Mn2BiSb in P-6m2
functional: r2SCAN with spin-orbit coupling in second variation
MAE per unit volume K from r2SCAN: 2.47 MJ/m³
MCA energy per magnetic site at the r²SCAN level: 0.711 meV
orbital moment mL of the most magnetic atom calculated with r²SCAN: 0.042 μ_B

MnReCl6 in P-31m
functional: r2SCAN with spin-orbit coupling in second variation
MAE per unit volume K from r2SCAN: 0.00 MJ/m³
MCA energy per magnetic site at the r²SCAN level: 0.002 meV
orbital moment mL of the most magnetic atom calculated with r²SCAN: 0.008 μ_B

Sr2FeOsO6 in P4/mmm
functional: r2SCAN with spin-orbit coupling in second variation
MAE per unit volume K from r2SCAN: 4.87 MJ/m³
MCA energy per magnetic site at the r²SCAN level: 1.863 meV
orbital moment mL of the most magnetic atom calculated with r²SCAN: 0.015 μ_B

La2Fe2Co12Zn3 in R3m
functional: r2SCAN with spin-orbit coupling in second variation
MAE per unit volume K from r2SCAN: -0.12 MJ/m³
MCA energy per magnetic site at the r²SCAN level: -0.014 meV
orbital moment mL of the most magnetic atom calculated with r²SCAN: 0.055 μ_B